Calculated properties

compound	case	method	remark	core-level N 1s binding-energy shift (relative to N bonded to 3 H in gaseous NH3) [eV]
NH<sub>2</sub>/H-terminated AlN(10-10) (one NH<sub>2</sub> on each top-layer Al, one H on each top-layer N)	N atom (in H7N3Ta; bonded to 2 H and Ta; one of 2 alike) of the adsorbed product of the step N-H* + N-Ta(NH2)4* → (N)2Ta(NH2)3* + NH3 (earlier: TaCl5 binds at N-H and loses Cl as HCl, then NH3 replaces the grafted group's Cl with NH2, releasing HCl (four times)), surface coverage 1.08 nm⁻²	HSE06 ΔSCF on r2SCAN+rVV10 geometries	not checked against measurements; one NH2 had gained or lost an atom beforehand, which the equation doesn't show; the product may have lower forms	-3.12